{"formula": "bare θ-TaN(0001), ending in Ta", "case": "surface Ta atom (bonded to 3 N, and to Mo and Cl of the adsorbate; level with the adsorbate-free surface's top heavy atom) beside reacted MoO2Cl2 (split into ClMo (on Ta), 2 × O (on Ta) and Cl (on Ta)), coverage 1.12 × 10¹⁴ cm⁻²", "xc": "RPBE ΔSCF on r2SCAN+rVV10 geometries", "remark": "its lab check passed, but had no case like this; the surface is metastable, as it has a lower form; its calibration, in a metal, may not carry over; other products may be lower", "core-level Ta 4f7/2 binding energy (from the Fermi level, calibrated to one measured line) [eV]": 22.45}
{"formula": "bare Ta(110)", "case": "surface Ta atom (bonded to H and 10 Ta, and to 2 C of the adsorbate; 0.1 Å above the adsorbate-free surface's top heavy atom) beside reacted ZnEt2 (split into C2H5Zn (on Ta) and C2H5 (on Ta)), coverage 0.81 per nm²", "xc": "r2SCAN ΔSCF on r2SCAN+rVV10 geometries", "remark": "its lab check passed, but had no case like this; other products may be lower", "core-level Ta 4f7/2 binding energy (from the Fermi level, calibrated to one measured line) [eV]": 22.12, "core-level Ta 4f7/2 binding-energy shift (relative to the substrate's own line) [eV]": 0.56, "initial-state part of the Ta 4f7/2 shift (relative to the substrate's own line) [eV]": 0.63, "final-state (screening) part of the Ta 4f7/2 shift (relative to the substrate's own line) [eV]": -0.07}